DFT results

- SnGeSe2, two-dimensional structure: vdW-DF-cx conduction band minimum below the vacuum level 3.53 eV
- orthorhombic BeHgZn3Te5 (space group #44), (100) surface plane, film thickness 6.4 Å: N12 conduction band minimum below the vacuum level 3.44 eV
- orthorhombic Ga3Al2P3Sb2 (space group #44), (100) surface plane, film thickness 6.1 Å: HISS conduction band minimum below the vacuum level 4.75 eV
- InSbSSe2, two-dimensional structure: r2SCAN+D3(BJ) (remark: doubtful) conduction band minimum below the vacuum level 4.44 eV
- GeGaSbSe (space group P3m1), sheet, 2 layers: rVV10 (remark: doubtful) conduction band minimum below the vacuum level 5.06 eV
- orthorhombic sodium carbide (NaC) (space group #71), (010) surface plane, film thickness 10.8 Å: DFT-PBEsol conduction band minimum below the vacuum level 2.03 eV
- BaInTaO5 (space group C2/c), (010) surface, 9.7 Å film: r2SCAN+D3(BJ)-ATM conduction band minimum below the vacuum level 4.06 eV
- magnesium metasilicate post-perovskite (space group #63), (110) surface plane, film thickness 10.3 Å: PBEsol+D3(BJ) conduction band minimum below the vacuum level 2.54 eV
- rhombohedral Ga2SnI6 (space group #146), two-dimensional structure, 2-layer: MS0 conduction band minimum below the vacuum level 3.58 eV
- AlHfNbO6 (space group P42nm), (100) surface, 7.0 Å film: rMS-RPBEl conduction band minimum below the vacuum level 4.57 eV
- orthorhombic ErSeO3Cl (space group #62), (010) surface plane, film thickness 6.9 Å: DFT-HSE06 conduction band minimum below the vacuum level 2.83 eV
- monoclinic CsMgTlTe2 (space group #12), (010) surface plane, film thickness 9.4 Å: HSEsol conduction band minimum below the vacuum level 2.24 eV
- rhombohedral FrICl2 (space group #166), (11-20) surface plane, film thickness 9.5 Å: LAK conduction band minimum below the vacuum level 3.45 eV
- SbS2, point defect Te_S (next to 1 Sb) in a sheet, 1 out of 20: DFT-r2SCAN (remark: doubtful) conduction band minimum below the vacuum level 3.41 eV
- hexagonal YScCS (space group #186), (11-20) surface plane, film thickness 5.3 Å: DFT-HSE06 conduction band minimum below the vacuum level 2.82 eV
- rhombohedral CsAcS2 (space group #166), (11-20) surface plane, film thickness 4.4 Å: HLE17 conduction band minimum below the vacuum level 1.97 eV
- scheelite-type CsTcO4 (space group I41/a), (001) surface, 7.0 Å film: DFT-r2SCAN conduction band minimum below the vacuum level 3.45 eV
- orthorhombic CaNi2O5 (space group #59), (100) surface plane, film thickness 7.2 Å: DFT-r2SCAN conduction band minimum below the vacuum level 4.93 eV
- monoclinic BiGaO3 (space group #14), (001) surface plane, film thickness 7.5 Å: DFT-PBEsol conduction band minimum below the vacuum level 2.76 eV
- monoclinic Pb5CdSe6 (space group #12), (010) surface plane, film thickness 6.4 Å: DFT-r2SCAN conduction band minimum below the vacuum level 4.38 eV
- orthorhombic silver antimony sulfide (AgSbS2) (space group #62), (010) surface plane, film thickness 9.6 Å: DFT-PBEsol conduction band minimum below the vacuum level 4.22 eV
- CsHSe (space group R3m), (11-20) surface, 11.2 Å film: DFT (LDA) conduction band minimum below the vacuum level 1.49 eV
- trigonal InAl2P2Sb (space group #156), (11-20) surface plane, film thickness 6.1 Å: DFT (LDA) conduction band minimum below the vacuum level 4.95 eV
- tetragonal CdHg4Se2Te3 (space group #119), (100) surface plane, film thickness 9.0 Å: rMS-RPBEl conduction band minimum below the vacuum level 4.33 eV
- barium thioaluminate (BaAl2S4), (100)-oriented film, thickness: approx. 8 Å, indexing: ordered cell, substitution: Se for outermost S: TASK conduction band minimum below the vacuum level 1.45 eV
- Ge2SSe (space group P21/c), sheet, 1 layer: DFT-HSE06 conduction band minimum below the vacuum level 3.12 eV
- CsRbAuCl (space group R3m), (11-20) surface, 14.4 Å film: sX-LDA conduction band minimum below the vacuum level 2.09 eV
- RbK4CuSb2 (space group R-3m), (11-20) surface, 11.8 Å film: DFT-HSE06 conduction band minimum below the vacuum level 1.94 eV
- monoclinic CdSiPAs (space group #9), (010) surface plane, film thickness 8.1 Å: PBEsol+D3 conduction band minimum below the vacuum level 4.37 eV
- orthorhombic BaTeI (space group #71), (010) surface plane, film thickness 16.2 Å: DFT-r2SCAN conduction band minimum below the vacuum level 3.57 eV
- tetragonal SrBe2PAs (space group #107), (100) surface plane, film thickness 7.4 Å: HSE03 (remark: doubtful: the cells may differ in a second way, such as a distortion that only some of them made, so their differences needn't come from the stated change) conduction band minimum below the vacuum level 3.46 eV
- RbLaS2 (space group R-3m), (11-20) surface, 6.4 Å film: DFT-r2SCAN conduction band minimum below the vacuum level 1.88 eV